compound & system & method & remark & ground-state intrinsic atomic orbital (IAO) charge on the silicon atom [e] \\
\hline
SiO$_{2}$/4H-SiC(1-100) stack & Si atom (bonded to 3 C at 1.83 to 1.88 Å and 1 Si at 2.25 Å; bonded to the added Si; 1.3 Å into the 4H-SiC from the interface) at Si on C's site (charge 0; 0.2 Å into the amorphous SiO2 from the interface) in a stack & hybrid DFT (HSE06) & one small model of the interface & 0.76 \\